Calculated properties

| crystal | space group | case | theory | result |
|---|---|---|---|---|
| LaYRh2In4 | C2/m | at 4.5 GPa | LDA | DOS within ~0.4 eV of EF 0.501 states/eV per atom |
| LiScSe₂ | P3m1, #156 | - | HSE06 | lowest zone-center optical phonon frequency (negative if imaginary) 111.3 cm^-1 |